Computed values

We ran GGA-PBEsol on F at the symmetric Σ3 (111)[1-10] tilt GB in body-centered cubic Mo (solute coverage 1.45 atoms/nm²) (remark: the same calculation in r2SCAN missed its lab check) and found that its segregation energy from its most stable site in bulk Mo (negative if bound) (most stable site) is -2.26 eV.